A C atom (bonded to 3 H and C; one of 4 alike) of intact adsorbed Hf(NEtMe)4 on amorphous SiO2 with 4.1 F per nm² (coverage 0.69 per nm²) was studied in r²SCAN+rVV10 (remark: one small patch, and a learned potential made the glass; the surface is metastable, as it has a lower form), where its r(C-H) equals 1.09 Å, its length of the C–C bond equals 1.53 Å and its height h above the top non-H atom of the adsorbate-free slab equals 5.4 Å.
An O atom (neighbours Ga at 1.92 Å (which has 6 O), Ga at 1.97 Å (5 O), In at 2.06 Å (5 O); 2.52 Å from the defect) at an O vacancy (charge 0; the missing O was bonded to 2 In and 1 Ga; nearest metals Ga at 1.5 Å, In at 1.9 Å, In at 2.4 Å, In at 3.2 Å and Ga at 3.3 Å) in non-crystalline In-Ga oxide of metal composition In:Ga = 2:1 was studied in r²SCAN with a full core hole (remark: such values missed their lab check; a learned potential made the glass), where its O K-edge XAS onset shift vs. the same atom in the defect-free structure equals -0.25 eV and its shift in the center of gravity of the O K-edge absorption relative to the same atom without the defect equals -0.18 eV.
Within r²SCAN on r²SCAN+rVV10 geometries, a C atom (in C5H2F6O2; bonded to H and 2 C) of reacted hexafluoroacetylacetone (enol) (inserted into a surface Si-Si bond) on Si(100)-(2×1), with one NH2 and one H on each dimer, and every NH2 on the same side of the row (coverage 0.85 per nm²) (remark: other products may be lower) is found to have a Q_Bader of C (ground state) of 0.04 e, an atoms-in-molecules (AIM) charge on C with the core vacancy present and its charge counted of -1.22 e and an increase in the adsorbate's Bader electron population with the core hole (an overestimate of the charge transfer) of 0.21.
C on O's site with added H near the interface of amorphous HfO2 on amorphous In3GaZn2O8 (6.4 Å into the amorphous In3GaZn2O8 from interface 2) was studied in r2SCAN (remark: one site in one model; one charge is only metastable; the passivant doesn't stay bonded at the defect; includes a wider rearrangement of the stack; the same calculation in HSE06 missed its lab check), where its ε(+7/+6) − E_VBM, a-In3GaZn2O8 equals 2.80 eV and its ε(+5/+4) − E_VBM, a-In3GaZn2O8 equals 3.30 eV.